DFT results

HSE06 gives HfZr2TiN4 (space group P3m1) a density of states within about 0.4 eV of the Fermi energy of 0.214 states/eV per atom.
HSE06 predicts that NbIr₄Al₅(110) surface (space group P4/mmm) (8.4 Å film) (remark: doubtful: it includes the strain energy of another functional's geometry) has a surface energy σ of 2.23 J/m2.
r²SCAN predicts that P replacing Se (PSe) (3-fold site) in a sheet of PtTa₂S₂Se₄ (8.33% P) has a thickness between the outermost atoms of 3.623 angstrom, a ⟨d⟩ from the doped site to its 3 NNs of 2.473 angstrom and a ΔA_atom/A_atom of -0.647 %.
r2SCAN+D3(BJ) gives a neutral C vacancy (VC) in Y₂CI₂ (space group R3̄m) (35-atom cell) (remark: doubtful) a net magnetic moment of the simulation cell (spin only) of 0.253 μB and a max. atomic spin moment m_s of 0.010 μB.
r2SCAN+SOC predicts that HfTi₂Sb(001) surface (space group Cmcm) (3.9 Å film) has an electron work function of 3.98 eV.
HSE06 gives neutral antisite Zr on the Ta sublattice (ZrTa) in Zr₃TaN₄ (space group R3̄m) (32-atom cell, from the pure elements) (remark: doubtful: it includes the strain energy of another functional's geometry) an E_form of -1.83 eV.
vdW-DF-C09 predicts that La₂Ni₂AsP(112̄0) surface (space group P6̄m2) (8.1 Å film) has an electron work function of 3.15 eV.
PBEsol gives Sc₄TaN₅ (space group Immm) a calculated E_gap of 0.00 eV.
MACE-MPA-0 (machine-learned potential) gives Al₃In₂GaP₄As₂ (space group Cm) a modulus of rigidity (Hill average) of 34.87 GPa, an E_Hill of 91.11 GPa, a maximum phonon frequency at Γ (simulation cell) of 418.6 1/cm, an alloy formation enthalpy from the Cm parent compounds In₅GaP₄As₂ and Al₅GaP₄As₂ of 12.34 meV/atom, a Poisson's ratio ν_H in the Hill approximation of 0.306 and a Vickers hardness H_V from an empirical formula of 5.266 GPa.
PBEsol+DMFT predicts that a thin (001)-oriented layer of Ti₂Co₇ (about 12 Å thick, with Ir for the outermost Co) has a largest paramagnetic-state d-shell local moment at long times of 0.515 μB, an instantaneous d-shell moment (maximum over sites) of 1.610 μB and a QP mass enhancement of 1.587.
LDA predicts that LaBrI₂ (space group Cmcm) has a direction-averaged hole mass m_h (harmonic mean) of 0.636 m0.
r²SCAN predicts that Zr replacing Nb (ZrNb) (6-fold site) in Ba₂Nb₂O₇ (space group Cmc2₁) (1 in 8) has a net magnetic moment of the simulation cell (spin only) of 1 μB and a max. atomic spin moment m_s of 0.510 μB.